Simulation summary

Ca1 F6 In1 V1 [P312], +1% axial strain in the [0001] direction
functional: PBEsol
total magnetic moment per atom: 0.22 Bohr magnetons per atom

Cu2CoAl2 [I4/mmm]
functional: PBEsol
average DOS within approximately ±0.2 eV of the Fermi level: 0.669 states/eV per atom
spin polarization P close to the Fermi level: -50.52 %
maximum atom-resolved spin moment: 1.142 μB